DFT results

crystal	space group	system	functional	remark	activation energy for Nb-vacancy-mediated diffusion at equilibrium under Nb-rich conditions, referenced to the most stable site [eV]	equilibrium activation energy Q for diffusion via Nb vacancies in the N-rich limit, measured from its lowest-energy site [eV]
Nb4N3	I4/mmm	dissolved Sc, rich limits set by the pure elements or spontaneous vacancies, ignoring other compounds	DFT-r2SCAN	this method missed its lab check	5.31	3.68